{"compound": "FeUO4", "space_group": "Pca21", "method": "r²SCAN+U", "magnetic moment per atom [μ_B/atom]": 0.00}
{"compound": "orthorhombic CeIn2WO8 (cerium indium tungsten oxide)", "space_group": "No. 65", "method": "r²SCAN shifted to the HSE06 gap", "a-axis refractive index at 589 nm": 2.26, "refractive index at 589 nm for light polarized along b": 2.05, "refractive index at 589 nm for light polarized along c": 2.24}
{"compound": "tetragonal LaPt3Si (lanthanum platinum silicide)", "space_group": "No. 107", "method": "r2SCAN", "imaginary part of the interband dielectric function at 0.5 eV": 46, "imaginary part of the interband dielectric function at 0.75 eV": 37, "imaginary part of the interband dielectric function at 1 eV": 39, "imaginary part of the interband dielectric function at 1.25 eV": 39, "imaginary part of the interband dielectric function at 1.5 eV": 26, "imaginary part of the interband dielectric function at 2 eV": 18}
{"compound": "orthorhombic CaGeBi", "space_group": "No. 63", "method": "r²SCAN+rVV10", "volume-normalised absorption cross-section of a small spherical particle in water over 400–700 nm [μm²/μm³]": 19, "volume-normalised absorption cross-section of a small spherical particle in water over 700–1350 nm [μm²/μm³]": 5.1}
{"compound": "Pu(TeO3)2", "space_group": "P21/c", "method": "r2SCAN", "elastic modulus c46 [GPa]": 0.4}
{"compound": "tetragonal CaAl2Cl8 (calcium aluminum chloride)", "space_group": "No. 142", "method": "r²SCAN+rVV10", "volume [Å^3/atom]": 28.1}
{"compound": "monoclinic C4H12O3P2", "space_group": "No. 15", "method": "r²SCAN+rVV10", "phosphorus electric field gradient (V_zz) [×10²¹ V/m²]": 9.21, "electric field gradient asymmetry η at the phosphorus nucleus": 0.06}
{"compound": "tetragonal intermetallic Ti5InBi2", "space_group": "No. 140", "method": "r2SCAN", "elastic modulus c11 [GPa]": 203, "elastic modulus c12 [GPa]": 94.8, "elastic modulus c13 [GPa]": 55.5, "elastic modulus c33 [GPa]": 188, "elastic modulus c44 [GPa]": 43.6, "elastic modulus c66 [GPa]": 69.2}
{"compound": "rhombohedral intermetallic YAu3Al7", "space_group": "No. 167", "method": "r2SCAN", "imaginary part of the interband dielectric function at 3 eV": 21, "imaginary part of the interband dielectric function at 5 eV": 7.1}
{"compound": "monoclinic Sc6SnSb5 (scandium tin antimonide)", "space_group": "No. 12", "method": "r²SCAN+rVV10", "density of electronic states at ε_F [per eV per atom]": 0.22}
{"compound": "tetragonal Sc2MgCoC (scandium magnesium cobalt carbide)", "space_group": "No. 123", "method": "r2SCAN", "B_0 [GPa]": 105}
{"compound": "tetragonal intermetallic MgCu4Zn3", "space_group": "No. 123", "method": "r2SCAN", "reflectance dip wavelength [nm]": 450, "reflectivity at the bottom of the spectral dip [%]": 45}
{"compound": "SrPdWO6", "space_group": "P312", "method": "r2SCAN", "bulk modulus divided by modulus of rigidity": 2.39, "longitudinal acoustic velocity [km/s]": 5.05, "speed of sound (transverse waves) [km/s]": 2.62, "average sound velocity [km/s]": 2.93, "Debye temperature θ_D [K]": 362, "minimum lattice thermal conductivity κ_min [W/(m K)]": 0.99}
{"compound": "hexagonal intermetallic Ba2LaAu6", "space_group": "No. 191", "method": "r2SCAN", "average partial charge on barium by Bader partitioning [e]": 1.35, "average partial charge on lanthanum by Bader partitioning [e]": 1.72, "average partial charge on gold by Bader partitioning [e]": -0.74}
{"compound": "Zr2Ti5Ni2Al", "space_group": "P4/mbm", "method": "r2SCAN", "imaginary part of the interband dielectric function at 3 eV": 15, "imaginary part of the interband dielectric function at 5 eV": 7.0}
{"compound": "YZrP", "space_group": "I4/mmm", "method": "r2SCAN", "formation energy [eV/atom]": -1.18}